First-principles data

r2SCAN run on Sc2InN3 in P-3m1, at 8 GPa finished: cell volume per atom = 11.4 Å^3/atom